{"compound": "clean NiAl(110) surface", "system": "I atom (in I3Ti; bonded to Ti, and to Ni of the surface) of reacted TiI4 (split into I3Ti (on Ni) and I (on Al and Ni)), surface coverage 1.08 nm⁻²", "method": "r2SCAN+rVV10", "remark": "other products may be lower", "I–Ti bond length [Å]": 2.65, "d(I–Ni_surf) [Å]": 2.71, "height above the topmost non-hydrogen atom of the adsorbate-free surface [Å]": 2.8}